Calculated properties

| compound | system | functional | remark | ⁷¹Ga NMR quadrupolar coupling parameter C_Q [MHz] |
|---|---|---|---|---|
| amorphous InGaZnO4 of low density (5.24 g/cm³) | Ga atom (bonded to 4 O; 3.91 Å from the defect) at an O vacancy holding two H (charge 0; as two H on metals; the missing O was bonded to 2 In and 1 Ga; nearest metals Ga at 1.8 Å, In at 2.3 Å, In at 2.4 Å, Ga at 3.2 Å and Ga at 3.4 Å) | LAK on r2SCAN geometries | such values missed their lab check; a learned potential made the glass | 14.5 |